Formula  Theory  Computed widest gap near the Fermi level [eV]  Computed gap between filled and empty levels [eV]
LT-TiPtGe  vdW-DF3-opt1  0.906  0.906